Simulation summary

[PBEsol] Cl₂F₂InNa [P4/mmm, no. 123]: ΔH_f = -1.92 eV/atom
[AM05] Al₃As₂P [P3m1, no. 156]: ΔH_f = -0.43 eV/atom